Calculated properties

Q: What does r²SCAN+rVV10 give for a free-standing (001) film of 12 cation layers cut from polar orthorhombic (Pca21) ZrO2 (polar axis c, bare, faces named by its polarization as cut) (remark: not checked against measurements; the film left that phase as it relaxed, and what it became depends on the search)?
A: The excess energy per surface area (mean of both faces, relative to the crystal) is 2.040 J/m², the energy relative to the bulk monoclinic (P21/c) phase is 317.9 meV per cation and the vacuum level at the polarization's positive face minus that at its negative face is -0.01 eV.

Q: What does one-shot HSE06 on r²SCAN+rVV10 orbitals and geometries give for a substrate-free Hf₀.₅Zr₀.₅O₂ film with a thickness of 8 cation layers, cut parallel to the (101) plane of the polar Pca21 crystal (polar axis along c, alternating Hf and Zr planes, 5 H₂O adsorbed per 37 Å² surface cell on each side) (remark: not checked against measurements; includes the effect of the field from its faces' net charge)?
A: The excess energy per surface area (mean of both faces, relative to the crystal and free H2O at 0 K) is -0.457 J/m² and the energy relative to the bulk monoclinic (P21/c) phase and free H2O at 0 K is -65.1 meV per cation.

Task: estimate the HSE06 on r²SCAN+rVV10 geometries result for a freestanding polar orthorhombic (Pmn2_1) HfO₂ (101) slab with 6 cation layers (indexed on a 3.4 × 5.1 × 3.8 Å cell, 1×2 cell, with 1 × (O²⁻ added on the positive face and O²⁻ taken off on the negative face) per 52 Å² cell) (remark: not checked against measurements; includes the effect of the field from its faces' net charge; it may have no barrier to the lower form; only metastable).
Answer: excess energy per surface area (mean of both faces, relative to the crystal) 1.740 J/m² and energy relative to the bulk monoclinic (P21/c) phase 608.6 meV per cation